DFT results

compound; case; functional; remark; result
Si on Zr's site in a stack of amorphous ZrO2 between TiN(001) electrodes with 5.2 more O per nm²; 2.5 Å from the electrode's outer plane at interface 1, at a site bonded to 1 N + 6 O, 8.6×10¹³ per cm²; HSE06; one site in one model; "defect-induced gain in Bader electrons of the electrode -0.14; charge state of the Si atom by Bader charge partitioning 3.29 e"
Mg_Hf defect in an a-HfO2/a-SiO2 stack between TiN(001) electrodes with 1.7 surplus O/nm²; interface 1 (with the amorphous HfO2), 2.5 Å from the electrode's outermost plane, site with 1 N + 6 O neighbours, 8.6×10¹³ per cm²; HSE06; one site in one model; "defect-induced gain in Bader electrons of the electrode -0.90; charge state of the Mg atom by Bader charge partitioning 1.75 e"
Mg replacing Hf in the TiN(001)/m-HfO2(010)/TiN(001) stack with 7.5 additional O per square nanometre; 3.1 angstrom from the electrode's outer atomic plane at interface no. 1, inside monoclinic HfO2, bonding partners 7 O, 9.4×10¹³ per square centimetre; HSE06; one site in one model; "defect-induced gain in Bader electrons of the electrode -0.69; charge state of the Mg atom by Bader charge partitioning 1.77 e"
Si_Hf in the TaC(001)/m-HfO2(001)/TaC(001) stack; 3.2 Å from the electrode's outer plane at interface 1, in the monoclinic HfO2, at a site bonded to 1 C + 5 O, 7.5×10¹³ per cm²; PBEsol; "one site in one model; the defect moves or rebonds away from this site; includes another atom's leaving its site"; "defect-induced gain in Bader electrons of the electrode -0.60; charge state of the Si atom by Bader charge partitioning 1.99 e"
interstitial O in a stack with an a-Al2O3 dielectric and Ru(0001) top and bottom electrodes; 3.6 Å from the electrode's outer plane at interface 1, in the amorphous Al2O3, 10.5×10¹³ per cm²; r2SCAN; "one site in one model; the defect moves or rebonds away from this site"; "defect-induced gain in Bader electrons of the electrode -1.03; charge state of the O atom by Bader charge partitioning -1.74 e; shortest interatomic distance from the O atom to a bonded neighbor, Al 1.750 angstrom"